Q: What does r²SCAN+rVV10 give for NbIBrCl2 [Immm]?
A: The energy of formation is -1.23 eV per atom.

Q: What does DFT-HSE06 give for AgHgBr4 [C2/m]?
A: The theoretical least direct gap is 0.59 eV.

Q: What does r²SCAN+rVV10 give for Ba4OSe3 [Pmm2]?
A: The density is 5.06 g/cm³.

Q: What does DFT-r2SCAN give for Nb2Pd [P4/nmm]?
A: The states at the Fermi level per eV per atom of its element (Nb 4d) is 0.81 and the states at the Fermi level per eV per atom of its element (Pd 4d) is 0.24.

Q: What does r²SCAN+rVV10 give for Pb3In2Cl8 [C2/m]?
A: The energy above hull is 100 meV/atom, the cohesive energy is 3.15 eV/atom, the density is 4.25 g/cm³ and the formation energy with spin-orbit coupling is -1.150 eV/atom.

Q: What does r²SCAN+rVV10 give for Li2CaGeBr6 [C2/c]?
A: The electron density of states mass is 5.2 m_e, the effective density of conduction states at 300 K is 2.9e+20 per cm³, the distance to the next conduction band is 0.08 eV, the hole mass is 2.9 m_e, the hole density of states mass is 4.9 m_e and the effective density of valence states at 300 K is 2.7e+20 per cm³.

Q: What does DFT-r2SCAN give for SrAg5In [I-4m2]?
A: The shear modulus is 21.3 GPa, the Young's modulus is 58.2 GPa, the Poisson ratio is 0.36, the density is 8.39 g/cm³, the hydrostatic bulk modulus is 71.0 GPa and the universal anisotropy index is 0.70.

Q: What does DFT-r2SCAN give for LaMgAl [P63mc]?
A: The nearest neighbours (Mg–Al) is 2.88 Å and the nearest neighbours (La–Al) is 3.29 Å.

Q: What does r²SCAN+rVV10 give for Co2NbTe3 [P21/m]?
A: The electrons per atom (filled shells, Te 5p) is 4.3 and the band centre from the Fermi level (filled shells, Te 5p) is -3.52 eV.

Task: estimate the r²SCAN+U result for Co2IrO6 [P42/mnm].
Answer: mean Bader basin volume (Co) 7.0 Å³, mean Bader basin volume (Ir) 10.6 Å³ and mean Bader basin volume (O) 9.9 Å³

Task: estimate the r²SCAN+rVV10 result for La6NiRu2Cl3 [C2/m].
Answer: mean interband ε2 from 800 to 2500 nm 15

Q: What does DFT-r2SCAN give for Cu2MnTe2 [F-43m]?
A: The bulk modulus is 64 GPa.

Task: estimate the DFT-r2SCAN result for Sc3Pd4Zn4 [Immm].
Answer: resistivity times mean free path along worst axis 18.5 ×10⁻¹⁶ Ω m²

Task: estimate the r²SCAN+U result for BaMnFeF7 [Cc].
Answer: net moment 0.00 μB per atom

Task: estimate the DFT-r2SCAN result for Zr8O2N3 [C2/m].
Answer: nearest neighbours (Zr–N) 2.26 Å and nearest neighbours (Zr–O) 2.27 Å

Task: estimate the r²SCAN + SOC result for Fe5Ni7 [C2/m].
Answer: spin magnetisation 1.68 T